Simulation summary

formula, space group, system, functional, remark, result
Si2Zr, Cmcm, "C49 structure, axes c < a < b, in shear on (010) along [100], other stresses relaxed", r2SCAN meta-GGA, -, d(Zr–Si) of the most stretched bond at shear strain γ = 0% 2.823 Å; d(Zr–Si) of the most stretched bond at shear strain γ = 1.4% 2.840 Å; d(Zr–Si) of the most stretched bond at shear strain γ = 3.5% 2.867 Å; d(Zr–Si) of the most stretched bond at shear strain γ = 7% 2.918 Å; d(Zr–Si) of the most stretched bond at shear strain γ = 10.5% 2.973 Å; d(Zr–Si) of the most stretched bond at shear strain γ = 14% 3.036 Å
hydroxylated α-cristobalite SiO2(101) with 4.9 single silanols per nm², -, "reaction O-SiHMe2* + O3 → O-SiHMe(OOOMe)* (oxidant's insertion; following O-H* + SiH2Me2 → O-SiHMe2* + H2; the grafted Si is bonded to one O of the surface), 1.63 nm² cell", rev-vdW-DF2//r²SCAN+rVV10, not checked against measurements; other bonds change too, energy change on going from the separated reactants to the product -2.80 eV
reaction Mo((CH3)3CNH)((CH3)3CN)N* → Mo((CH3)3CN)N* + (CH3)3CNH* on Mo/N-terminated β-Mo2N(001), -, -, harmonic transition-state theory on r²SCAN+rVV10//rev-vdW-DF2, the same calculation in rev-vdW-DF2 missed its lab check on barriers; the program warned about an electronic state, "log10(k_rev/s⁻¹) at 300 °C, per site at unit coverages 8.7"
reaction Mo((CH3)3CN)2* → Mo(CH3C(CH2)(CH3)N)((CH3)3CN)* + H* on Si-terminated Mo5Si3(110), -, -, harmonic transition-state theory on r²SCAN+rVV10//rev-vdW-DF2, the same calculation in rev-vdW-DF2 missed its lab check on barriers, "log10(k_f/s⁻¹) at 200 °C -3.0; log10(k_f/s⁻¹) at 300 °C -0.2; log10(k_f/s⁻¹) at 400 °C 1.7; log10(k_rev/s⁻¹) at 300 °C, per site at unit coverages -6.8"
AlNi, Pm-3m, "in tension along [221], other stresses relaxed", r2SCAN meta-GGA, not checked against measurements; in r2SCAN an instability sets in before the peak, engineering strain at the peak of the tensile stress–strain curve 20 %
"AB-type thermal ALD process (A = NiCl2, B = Al(CH3CH(CH2)CH3)3) for Ni2Al3 on Al-terminated Ni2Al3(10-11)", -, "doses: 10 Pa for 2 s then 100 Pa for 10 s, with 5 s purges", a mean-field microkinetic model on rev-vdW-DF2 (worse than guessing on published processes), "this model missed its lab check; growth may be false or begin too cold, as the functionals may put it too far downhill; growth from the precursor alone may be false; by-products leave only because the model's crowding weakens their binding; unlimited, CVD-like growth from an endless supply of gas, off the film's composition, with solid C favoured; the amount may depend on the film's assumed reach; the co-reactant alone keeps depositing its own metal", net growth per cycle (GPC) of Al at 300 °C 530000 atoms/nm²; net growth per cycle (GPC) of Ni at 300 °C 32 atoms/nm²; net growth per cycle (GPC) of Al at 400 °C 900000 atoms/nm²; net growth per cycle (GPC) of Ni at 400 °C 50 atoms/nm²
Hf, P63/mmc, Mn_i migration, r2SCAN meta-GGA, this method missed its lab check, energy of the highest transition state relative to the substitutional impurity 2.24 eV
B2Hf, P6/mmm, "additional atom of tin, having taken the site of one B, which it pushed off", r2SCAN meta-GGA, -, magnetic moment on the Sn atom 0 Bohr magnetons; relaxation volume 32.5 Å3; closest Sn-B contact 2.11 Å; closest Sn-Hf contact 2.65 Å
amorphous In-Zn oxide (In:Zn = 5:1), -, "O atom (bonded to 1 In and 3 Zn; 3.29 Å from the defect) at an O vacancy holding one H (charge +1; as H on metal; the missing O was bonded to 1 In and 2 Zn; nearest metals Zn at 1.8 Å, Zn at 1.9 Å, In at 2.0 Å, In at 3.2 Å and In at 3.7 Å)", r2SCAN meta-GGA, such values missed their lab check; a learned potential made the glass, ¹⁷O quadrupole coupling C_Q (eQV_zz/h) 3.17 MHz; electric field gradient asymmetry parameter 0.55
reaction Al(C2H5)2* → Al(C2H5)* + C2H5* on Al/Cu-terminated θ-CuAl2(101), -, -, r²SCAN+rVV10//rev-vdW-DF2, the same calculation in rev-vdW-DF2 missed its lab check, E_a from the adsorbed reactant 0.22 eV
HfZrO4, Cmmm, Rh on Zr's site, r²SCAN with HSE06 band edges, a further charge may be stable, max. stable charge state q 2 e; lowest value of q among the stable charge states -5 e
"Si0.5Ge0.5(100)-(2×1), with one Cl on each dimer atom", -, "etch step H(g) → H (on its neighbour Si), with the surface's Si-Si parted (the first reaction of H• near the Si-Si back bond of (*Ge)(*GeCl)(*Si)SiCl), 1.22 nm² cell", HSE06-D3(BJ)//r²SCAN+rVV10, not checked against measurements; one random arrangement of the alloy, initial-state adsorption energy E_ads (negative values indicate binding) -0.02 eV; energy change from the separated reactants to the product -0.95 eV
monoclinic HfO2, P21/c, "La on Hf's site next to La on Hf's site, charge -1, spin 1/2, about C1 symmetry, nucleus: O with 3 Hf at 2.06 to 2.13 Å, 2.51 Å from the atom with the most spin", PBEsol on HSE06 geometries, this charge is never the stable one, "¹⁷O A_iso -12.5 MHz; axial component of the ¹⁷O hyperfine tensor, (A∥ − A_iso)/2 -17.1 MHz; net spin within the atom's Voronoi cell 0.109 electrons"
NbC, Fm-3m, "interstitial O, most stable site, O takes a site of C and pushes that atom out, O next to 6 Nb and 1 C, host C displaced off the lattice sites", r2SCAN meta-GGA, "rough, from a coarse k-mesh", relaxation volume 9.1 Å3
alpha-Al2O3, -, "V_O-Zn_Al associate, in its lowest form at each charge", r2SCAN meta-GGA, not checked against measurements, "P_min (q = -1, E_F at VBM), lowest principal value of the elastic dipole tensor P_ij (P > 0 for expansion) -0.3 eV; P_2 (principal elastic dipole components ordered P_1 ≤ P_2 ≤ P_3, positive = expansive), q = -1, E_F = E_VBM 3.8 eV; most positive principal value of the elastic dipole tensor for charge state -1, Fermi level pinned at the VBM (positive for an expansive defect) 9.8 eV"
perovskite PbTiO3, -, "(110) film at 0% biaxial strain, space group P1, pseudocubic axes a ≤ b", r²SCAN+rVV10, not checked against measurements, "a-axis lattice constant 3.867 Å; b 4.095 Å; unit cell parameter c 3.986 Å; V_f.u. 63.12 Å3; average bond angle at the anions bridging octahedra 167.1 degrees; largest deviation of α, β or γ from 90° 0.2 degrees"